First-principles data

ordered Sc₀.₅Al₀.₂₅Ga₀.₂₅N in P3m1, trigonal, under uniaxial strain of -3.6% in the [1-100] direction / PET-OMat-S (machine-learned potential) / energy relative to the unstrained cell: 9.187 meV/atom / uniaxial stress, positive in tension: -6.198 GPa
Ca₂IrLaO₆ in R-3, rhombohedral / MACE-MPA-0 (machine-learned potential) / lowest optical phonon at the zone centre (negative if imaginary): 120.3 cm⁻¹
As₂B₂GaP in P3m1, trigonal / PBEsol / energy of formation: -0.07 eV/atom
BrKO₃ in R3m, rhombohedral, strained +1.5% in shear between [0001] and [11-20] / r²SCAN / mean electron mass: 0.66 m_e